Calculated properties

According to GFN1-xTB (tight binding), a Pb_{As} center in AsNb3Se3 (space group P6_3/m) (1 in every 4 substituted) has an electronic DOS in a window of about ±0.4 eV centered on the Fermi energy of 1.419 states/eV per atom.
At the DFT-HSE06 level, a Lu_{Ti} center in NTi (1 in every 16 substituted) shows an electronic DOS in a window of about ±0.4 eV centered on the Fermi energy of 0.272 states/eV per atom.
At the r2SCAN+SOC level, a neutral Au-on-Pd antisite (next to 2 Au and 10 Pd) in Pd8Au (space group I4/mmm) (27-atom cell) shows an electronic DOS in a window of about ±0.4 eV centered on the Fermi energy of 1.520 states/eV per atom.
At the DFT-r2SCAN level, an As_{Te} center (next to 3 Ta) in Se6TaTe2W3 (space group P3m1) (1 in every 6 substituted) shows an electronic DOS in a window of about ±0.4 eV centered on the Fermi energy of 0.242 states/eV per atom.
At the DFT-HSE06 level, a Ga_{Sb} center in C2CuSbSc4 (space group P-6m2) (1 in every 4 substituted) shows an electronic DOS in a window of about ±0.4 eV centered on the Fermi energy of 0.402 states/eV per atom.
At the AM05 level, a Hf_{Y} center in MgSn9Y2 (space group P4/mmm) (1 in every 4 substituted) shows an electronic DOS in a window of about ±0.4 eV centered on the Fermi energy of 0.493 states/eV per atom.
At the rev-vdW-DF2 level, a V_{Ca}⁰ center in CaF6Tc (space group Fm-3m) (supercell of 32 atoms) (remark: doubtful: the average over energy may be far from the value at the Fermi level itself, and can even change the other way) shows an electronic DOS in a window of about ±0.4 eV centered on the Fermi energy of 1.046 states/eV per atom.
At the DFT-r2SCAN level, Ta2MoMnRu2 (space group I4mm) shows an electronic DOS in a window of about ±0.4 eV centered on the Fermi energy of 0.734 states/eV per atom.
According to rVV10, NbMo2Se6 (space group Cm) has an electronic DOS in a window of about ±0.4 eV centered on the Fermi energy of 0.440 states/eV per atom.
According to MVS, Al3Co4Ti2 (space group P-3m1) has an electronic DOS in a window of about ±0.4 eV centered on the Fermi energy of 0.469 states/eV per atom, a spin polarisation of the electronic states near the Fermi level of 15.02 % and a largest local spin magnetic moment μ_spin of 1.341 μB.
According to r2SCAN+SOC, As3Rh6SiSr (space group P-6m2) has an electronic DOS in a window of about ±0.4 eV centered on the Fermi energy of 0.433 states/eV per atom.
At the DFT-PBEsol level, Nb12Sb3Ta (space group Pmmm) shows an electronic DOS in a window of about ±0.4 eV centered on the Fermi energy of 0.754 states/eV per atom, a polycrystalline shear modulus in the Voigt-Reuss-Hill approximation of 86.07 GPa, a Hill Young's modulus EH of 223.7 GPa and a Poisson's ratio (Hill) of 0.300.
At the DFT-HSE06 level, a neutral Ca vacancy (next to 4 Ca and 12 Pt) in Ca3LaPt8 (space group P3m1) (36-atom cell) shows an electronic DOS in a window of about ±0.4 eV centered on the Fermi energy of 0.379 states/eV per atom.
According to DFT-HSE06, a Ge_{i}⁰ center in CaGe2Rh2 (space group I4/mmm) (supercell of 25 atoms) has an electronic DOS in a window of about ±0.4 eV centered on the Fermi energy of 0.319 states/eV per atom.
According to DFT-PBEsol, CN2Ti2V (space group I4mm) has an electronic DOS in a window of about ±0.4 eV centered on the Fermi energy of 0.465 states/eV per atom.
According to HISS, a Ta_{Nb}⁰ center (site 2 of 2) in C7Nb2Ta4Ti (space group Cm) (supercell of 42 atoms) (remark: doubtful) has an electronic DOS in a window of about ±0.4 eV centered on the Fermi energy of 0.269 states/eV per atom.
At the HSEsol level, ordered Zr1.25Ti0.75N (space group Pmm2) shows an electronic DOS in a window of about ±0.4 eV centered on the Fermi energy of 0.388 states/eV per atom.
At the DFT-r2SCAN level, V substituting for Mo in MoAl5 (space group P6322) (1 in 6) shows an electronic DOS in a window of about ±0.4 eV centered on the Fermi energy of 0.209 states/eV per atom.
According to DFT-PBEsol, AlIr2Mo (space group P4/mmm) has an electronic DOS in a window of about ±0.4 eV centered on the Fermi energy of 0.384 states/eV per atom.
According to DFT-PBEsol, a neutral Al vacancy (next to 6 Al and 8 Ni) in PtNi5Al6 (space group Pmmm) (24-atom cell) has an electronic DOS in a window of about ±0.4 eV centered on the Fermi energy of 0.502 states/eV per atom.
At the DFT-r2SCAN level, a Ta_{W} center in CrMo2W (space group P4mm) (1 in every 8 substituted) shows an electronic DOS in a window of about ±0.4 eV centered on the Fermi energy of 0.555 states/eV per atom.
At the DFT (LDA) level, a V_{Sb}⁰ center in HfRh6Sb (space group P4/mmm) (supercell of 32 atoms) shows an electronic DOS in a window of about ±0.4 eV centered on the Fermi energy of 0.898 states/eV per atom.
According to DFT-PBEsol, a Pd_{Cu} center in AgCuIn4 (space group Cccm) (1 in every 6 substituted) (remark: doubtful) has an electronic DOS in a window of about ±0.4 eV centered on the Fermi energy of 0.355 states/eV per atom.
At the DFT-PBEsol level, an As_{Pd} center in MoSi2-type PdTi2 (1 in every 9 substituted) shows an electronic DOS in a window of about ±0.4 eV centered on the Fermi energy of 0.827 states/eV per atom.